a-InGaZnO4 (6.9 OH/nm²), surface Ga atom (bonded to 3 O, and to Cl of the adsorbate; 1.1 Å below the adsorbate-free surface's top heavy atom) beside reacted SiH2Cl2 (split into ClH2Si (on O) and Cl (on Ga)), at a coverage of 0.86/nm² by r2SCAN ΔSCF on r2SCAN+rVV10 geometries (remark: its lab check passed, but had no case like this; one small patch, and a learned potential made the glass; the surface is metastable, as it has a lower form; other products may be lower) -> binding energy offset of the gallium 2p3/2 photoemission peak from the substrate's own peak 0.70 eV, Ga 2p3/2 CLS in the initial-state approximation, relative to the substrate peak 0.37 eV, final-state component of the Ga 2p3/2 CLS (referenced to the substrate line) 0.33 eV
clean (110)-oriented GaAs surface, surface Ga atom (bonded to 3 As; 0.7 Å below the surface's top heavy atom; one of 6 alike) by r2SCAN ΔSCF on r2SCAN+rVV10 geometries -> binding energy offset of the gallium 2p3/2 photoemission peak from the substrate's own peak 0.29 eV, Ga 2p3/2 CLS in the initial-state approximation, relative to the substrate peak 0.15 eV, final-state component of the Ga 2p3/2 CLS (referenced to the substrate line) 0.14 eV
GaN(0001), with three F for every four top Ga atoms, surface Ga atom (bonded to 3 N and F; 1.8 Å below the surface's top heavy atom; one of 6 alike) by HSE06 ΔSCF on r2SCAN+rVV10 geometries (remark: its lab check passed, but had no case like this; the slab has an unscreened polarization field; the slab's own field lowers the top's lines by roughly 0.2 eV against the substrate's) -> binding energy offset of the gallium 2p3/2 photoemission peak from the substrate's own peak 0.47 eV
hydroxylated β-Ga2O3(010) (5.8 terminal OH/nm², 5.8 bridging OH/nm²), surface Ga atom (bonded to 6 O; 3.2 Å below the surface's top heavy atom; one of 4 alike) by HSE06 ΔSCF on r2SCAN+rVV10 geometries (remark: its lab check passed, but had no case like this) -> binding energy offset of the gallium 2p3/2 photoemission peak from the substrate's own peak 0.01 eV
hydrogen-passivated Si(100)-2×1 surface with a single H on every dimer atom, Ga atom (in C2H6Ga; bonded to 2 C, and to Si of the surface) of the adsorbed product of the step Si-H* + GaMe3 → Si-GaMe2* + CH4, at a coverage of 0.85/nm² by r2SCAN ΔSCF on r2SCAN+rVV10 geometries (remark: not checked against measurements; the product may have lower forms) -> Ga 2p3/2 core-level shift (CLS) from gallium coordinated to 3 C in an isolated GaMe3 molecule -1.35 eV, initial-state part of the Ga 2p3/2 shift (relative to Ga bonded to 3 C in gaseous GaMe3) 0.84 eV, final-state (screening) part of the Ga 2p3/2 shift (relative to Ga bonded to 3 C in gaseous GaMe3) -2.19 eV
hydroxylated α-Al2O3(0001) (15.3 bridging OH/nm²), Ga atom (in C4H10Ga; bonded to 2 C, and to 2 O of the surface) of the adsorbed product of the step O-H* + GaEt3 → O-GaEt2* + C2H6, at a coverage of 0.73/nm² by r2SCAN ΔSCF on r2SCAN+rVV10 geometries (remark: not checked against measurements; the product may have lower forms) -> core-level Ga 2p3/2 binding-energy shift (relative to Ga bonded to 3 C in gaseous GaEt3) -2.05 eV, initial-state part of the Ga 2p3/2 shift (relative to Ga bonded to 3 C in gaseous GaEt3) -1.41 eV, final-state (screening) part of the Ga 2p3/2 shift (relative to Ga bonded to 3 C in gaseous GaEt3) -0.64 eV
α-quartz SiO2(0001) with a geminal silanol density of 9.7 nm⁻², Ga atom (bonded to 3 C, and to O of the surface) of intact adsorbed GaMe3, at a coverage of 0.70/nm² by r2SCAN ΔSCF on r2SCAN+rVV10 geometries (remark: not checked against measurements) -> Ga 2p3/2 core-level shift (CLS) from gallium coordinated to 3 C in an isolated GaMe3 molecule -1.15 eV, initial-state part of the Ga 2p3/2 shift (relative to Ga bonded to 3 C in gaseous GaMe3) -0.33 eV, final-state (screening) part of the Ga 2p3/2 shift (relative to Ga bonded to 3 C in gaseous GaMe3) -0.82 eV
Ru(0001) surface with a 1/4 ML p(2×2) oxygen adlayer in hcp hollow sites, Ga atom (in CH3Ga; bonded to C, and to 3 Ru of the surface) of reacted GaMe3 (split into CH3Ga (on Ru) and 2 × CH3 (on Ru)), at a coverage of 0.99/nm² by RPBE ΔSCF on r2SCAN+rVV10 geometries (remark: not checked against measurements; other products may be lower) -> core-level Ga 2p3/2 binding-energy shift (relative to Ga bonded to 3 C in gaseous GaMe3, after adding the adsorbate-free surface's work function) -1.75 eV
amorphous HfO2 with 6.7 OH per nm², Ga atom (bonded to 3 C, and to O of the surface) of intact adsorbed GaEt3, coverage 0.84 per nm² by PBEsol ΔSCF on r2SCAN+rVV10 geometries (remark: not checked against measurements; one small patch, and a learned potential made the glass) -> core-level Ga 2p3/2 binding-energy shift (relative to Ga bonded to 3 C in gaseous GaEt3) -2.49 eV